RbSrNb2O6 (space group P4/mmm, tetragonal)
functional: DFT-r2SCAN
E_f: -2.94 eV atom⁻¹

SrCu2P4 (space group Fddd, orthorhombic)
functional: DFT-r2SCAN
E_f: -0.54 eV atom⁻¹

ZnHfF6 (space group R-3)
functional: DFT-PBE
E_f: -3.23 eV atom⁻¹

211 MAX phase Ta2AlC
functional: DFT-r2SCAN
E_f: -0.59 eV atom⁻¹

SiCCl3F3 (space group C2/m, monoclinic)
functional: r²SCAN+D4
E_f: -1.58 eV atom⁻¹

KBe2H5 (space group C2/c, monoclinic)
functional: DFT-HSE06
E_f: -0.21 eV atom⁻¹

Th2Sn (space group P63/mmc, hexagonal)
functional: DFT-r2SCAN
E_f: -0.45 eV atom⁻¹

CuZr3S6 (space group Cm, monoclinic)
functional: DFT-r2SCAN
E_f: -1.58 eV atom⁻¹

Co2TeO6 (space group P312, trigonal)
functional: r²SCAN+rVV10
E_f: -1.19 eV atom⁻¹

RbNiWCl6 (space group P-6m2, hexagonal)
functional: r²SCAN+U+rVV10
E_f: -1.30 eV atom⁻¹

Na2RuNbO6 (space group P21/c, monoclinic)
functional: r²SCAN+rVV10
E_f: -2.10 eV atom⁻¹

Tl4PbTe3 (space group I4/mcm, tetragonal)
functional: DFT-PBE
E_f: -0.33 eV atom⁻¹